Q: What does r²SCAN give for the P_Si-Ge_Si associate in quartz (silica) (#154) (C1 geometry, q = +1)?
A: The mean distance from P to 4 O neighbours (for the defect's P) is 1.532 Å and the net spin moment is 0 μB.